Calculated properties

With r2SCAN, we obtain for BaLaPd2P2 [C2/m] a lattice constant a of 7.364 Å, a lattice constant b of 4.242 Å, a lattice constant c of 8.741 Å, a density of 6.702 g/cm³, a mean distance to the nearest neighbour of 2.722 Å and a mean distance from La to its 12 nearest neighbours of 3.175 Å. With HSE06, we obtain for silver zinc indium selenide (AgZn$_2$InSe$_4$) [I-42m, tetragonal] ((001)-plane biaxial strain: -1.5%) a lattice constant a of 5.809 Å, a lattice constant c of 11.98 Å, a density of 5.497 g/cm³, a mean distance to the nearest neighbour of 2.511 Å, a shortest distance from Ag to its first shell of neighbours of 2.628 Å and a longest distance from Ag to its first shell of neighbours of 2.628 Å.